Simulation summary

CuAu2Te4 (#12) by AM05 -> formation energy 0.08 eV/atom